DFT results

crystal; space group; theory; E_form [eV atom⁻¹]
Sn₃P₄; P-43m; r2SCAN+rVV10; 0.03
V2CrSi; Ama2; DFT (r2SCAN); -0.44